First-principles data

- Si(100)-(2×1), with one Br on each dimer atom, one impact of a neutral 5 eV F atom, incident along the normal, on a line that passes 0.93 Å from Br 2.1 Å above the top and 0.70 Å from Si at the top, slab at 0 K, at the moment of the greatest force on the projectile: RPBE on r²SCAN geometries (remark: not checked against measurements; one trajectory, not a mean) potential energy U, with U = 0 for the slab at rest and the projectile infinitely far away 2.50 eV